CsNa2RhCl6 in R-3 (at 4 GPa) was studied in HSE06, where its theoretical minimum vertical band gap equals 3.777 eV.

Zr₃GaN in Cmcm, No. 63 was studied in PET-OMat-S (machine-learned potential), where its average volume per atom equals 17.3 Å³ per atom.

Ti3Cu4 in I4/mmm (+1% uniaxial strain along [001], other dimensions held) was studied in EAM (force field) (remark: doubtful: it relaxed to a cell whose proportions differ from the given one's by over 8%), where its strain-induced change in total energy equals 0.581 meV per atom and its tension-positive uniaxial stress equals 1.268 GPa.

Within PBEsol, Al₄B₂N₄AsP in Cm, No. 8 is found to have a formation energy of -0.81 eV atom⁻¹.

Ag₂CdSiSSe₃ in Cm, No. 8 ((001) plane strained biaxially by +2%) was studied in PBEsol, where its lowest zone-center optical phonon frequency (negative if imaginary) equals 28.31 1/cm.

Within optB88-vdW, HfTiS₂Se₂ in C2/m, No. 12 is found to have a formation energy of -1.53 eV atom⁻¹.

Ti3Ta2NbC6 in P-3m1 was studied in r2SCAN, where its basal-plane ρe-ph at 300 K equals 18.24 μΩ cm, its ρc (phonon-limited, 300 K) equals 19.34 μΩ cm, its electron-phonon interaction constant lambda equals 0.553 and its electron mean free path at 300 K equals 5.825 nm.

Nb₂ZnC in P6₃/mmc, No. 194 ((101̄0) plane strained biaxially by +2%) was studied in HSE06, where its DOS within ~0.2 eV of EF equals 0.224 states/eV per atom, its strain-induced change in total energy equals 9.255 meV per atom and its average in-plane stress (tensile positive) equals 5.749 GPa.